crystal & system & method & remark & energy to move a solute from a substitutional site in bulk WSi$_2$ to the WSi$_2$ fracture surface (negative if bound) [eV] \\
\hline
S substituting for Si at the coincidence interface of tetragonal WSi2(110) with Ta-terminated WC-type TaN(0001) & one solute atom per 0.71 nm², matched at 4:9 surface cells, rotated by 0.2°, TaN strained by 3.1% and 2.3% & r2SCAN & not checked against measurements; an idealized interface, with no sites tried inside the TaN; the host has moments that may be an artifact; the conductor would break within itself first & -3.14 \\